First-principles data

GaN, Mn incorporated on the Ga sublattice neighboring As incorporated on the N sublattice, charge -1, spin 5/2, about C3v symmetry, nucleus: Ga with 3 N at 1.94 to 1.95 Å and 1 As at 2.25 Å, 3.84 Å from the atom with the most spin, mean of 3 alike / DD-PBE0 on HSE06 geometries / quadrupole coupling eQVzz/h of ⁶⁹Ga: -4.71 MHz / net spin on the atom (in its Voronoi cell): 0.016 electrons